{"formula": "amorphous InGaZnO4 (cooled at 3 K/ps)", "case": "O atom (bonded to 3 In and 1 Ga; 2.52 Å from the defect) at an O vacancy with one H 2.1 Å away (charge -1; as H on metal; the missing O was bonded to 2 In, 1 Ga and 1 Zn; the metals nearest to the vacant site are In at 1.3 Å, In at 2.1 Å, Ga at 2.3 Å, Zn at 2.7 Å and Ga at 3.4 Å)", "xc": "r²SCAN", "remark": "not checked against measurements; a learned potential made the glass; metals trap two of the electrons, and in HSE06 such forms are almost never as stable as charge +1; without the cell's charged background, about 0.2 eV higher per unit of positive charge; with the core hole its sign may differ", "initial-state oxygen 1s core-electron binding energy minus its mean value in the film without defects [eV]": 0.71, "initial-state ΔBE(O 1s) vs. the same atom without the defect [eV]": 0.30}
{"formula": "amorphous In-Ga oxide (In:Ga = 2:1)", "case": "O atom (bonded to 2 In and 2 Ga; 2.40 Å from the defect) at an O vacancy holding one H (charge -1; as H on metal; the missing O was bonded to 1 In and 2 Ga; nearest metals Ga at 1.8 Å, Ga at 2.0 Å, In at 2.4 Å, Ga at 2.8 Å and In at 3.1 Å)", "xc": "r²SCAN", "remark": "not checked against measurements; a learned potential made the glass; it may ionize in a larger cell; metals trap two of the electrons, and in HSE06 such forms are almost never as stable as charge +1; without the cell's charged background, about 0.2 eV higher per unit of positive charge; with the core hole its sign may differ", "initial-state oxygen 1s core-electron binding energy minus its mean value in the film without defects [eV]": 0.16, "initial-state ΔBE(O 1s) vs. the same atom without the defect [eV]": -0.27}